Simulation summary

According to TM, CuCoHfSi2 [I-4m2] has a density of states within about 0.2 eV of the Fermi level of 0.651 states/eV per atom.